Computed values

Formula; Symmetry; Case; Method; Result
rhombohedral CdZn3SSe3; R3m, no. 160; -; Stillinger-Weber (force field); "Voigt–Reuss–Hill shear modulus 34.58 GPa; polycrystalline Young's modulus (Hill) 89.72 GPa; c11 127.9 GPa; c12 55.55 GPa; c13 44.64 GPa; c33 120.1 GPa"
In2PBr; -; two-dimensional crystal; PBE+D3(BJ); conduction band minimum below the vacuum level 5.23 eV
alpha-GeTe; R3m; +1.5% biaxial strain in the (0001) plane, other dimensions held; PBEsol; "mean nearest-neighbor separation 2.849 angstrom; shortest Ge nearest-neighbour distance 2.849 angstrom; distance from Ge to its farthest first-shell neighbor 3.169 angstrom"
Sr2RuTaO6; P4/mmm; +0.8% biaxial strain in the (001) plane; r2SCAN; V/N 13.0 Å³/atom